First-principles data

[r2SCAN+D4] AgBi2F12 (space group #2): incompressibility = 20 GPa
[DFT (r2SCAN)] L21 Co2FeSi: average volume per atom = 10.9 Å³/atom
[DFT (r2SCAN)] FeCo6In3 (space group #11): average volume per atom = 13.7 Å³/atom
[the study of doping limits (r2SCAN, against HSE06's band edges)] chalcopyrite cadmium silicon phosphide: depth of the n-type pinning level below the bottom of the conduction band = -0.09 eV, p-type dopability limit above the valence band edge = -0.07 eV
[HSE06+D3] Cu2SBr (space group I-42d): ΔHf = -0.21 eV atom⁻¹
[DFT (r2SCAN)] La2Ga4O9 (space group #55): ΔHf = -2.58 eV atom⁻¹
[DFT (r2SCAN)] ScSe2 (space group C2/m): ΔHf = -1.58 eV atom⁻¹
[DFT (r2SCAN)] Bi2Ge2S5 (space group #164): G = 19 GPa, Young's modulus = 46 GPa
[hybrid DFT (HSE06)] Pd2Te3 (space group R-3m): calculated energy gap = 0.00 eV
[DFT (r2SCAN)] Y2GeS (space group R-3m), (10-14) surface: surface energy σ = 0.76 J/m2
[DFT (r2SCAN)] In4Sn3O12 (space group #2): crystallographic density Dx = 7.23 g/cc, formation energy with respect to competing phases = 39 meV/atom, E_coh per atom = 4.63 eV atom⁻¹; vs measured: In4Sn3O12 (rhombohedral, fluorite-related, R-3): density = 7.3 g/cm³ (theoretical (X-ray) density)
[DFT (r2SCAN)] K3IrO4 (space group #139), neutral Vac_O, O-rich: formation enthalpy = 1.62 eV
[DFT (r2SCAN)] rubidium metavanadate (space group #57), (120) face: surface energy σ = 0.25 J/m2
[r2SCAN+U+rVV10] nickel niobate (space group #15) (remark: the magnetic order is undecided): maximum local moment m_max = 1.70 μ_B, μ0M = 0.18 T, magnetic energy difference ΔE = E_other − EFM (lowest-energy other order) = 0.0 meV per magnetic atom
[r2SCAN+rVV10] CuInSnS4 (space group #95): G = 36 GPa, Young's modulus = 94 GPa
[RPBE] Hf2Nb2C3 (space group #12), (31-1) face: CO adsorption energy (RPBE) = -1.80 eV
[DFT (r2SCAN)] HfZrO4 (space group Cmmm): electronic dielectric constant = 4.52, frequency of the lowest Γ-point optical mode = 111 1/cm, maximum zone-center phonon frequency with LO-TO splitting = 790 1/cm, average frequency ω_avg of the polar lattice vibrations = 240 1/cm
[DFT (r2SCAN)] Zr3CuO (space group #63), (131) face: surface energy σ = 1.82 J/m2
[DFT (r2SCAN)] ScTi4N (space group #15): crystallographic density Dx = 4.31 g/cc, formation energy with respect to competing phases = 74 meV/atom, E_coh per atom = 5.24 eV atom⁻¹, DOS at the Fermi level = 0.83 per eV per atom
[DFT (r2SCAN)] Y5Ge2O12 (space group #12): crystallographic density Dx = 5.38 g/cc, formation energy with respect to competing phases = 36 meV/atom, E_coh per atom = 6.44 eV atom⁻¹, DOS at the Fermi level = 0.44 per eV per atom
[r2SCAN+rVV10] AgAl3As2Te2 (space group #6), elements: metals: ΔE for the lowest-energy site swap of two unlike atoms = -0.06 eV
[DFT (r2SCAN)] Ta3Ge2 (space group #127), (111) face: surface energy σ = 1.76 J/m2
[DFT (r2SCAN)] AgAsS (space group #62), (100) face: surface energy σ = 0.29 J/m2
[DFT-PBEsol] Zn8Ga15ZrO32 (space group #166): ΔHf = -1.89 eV atom⁻¹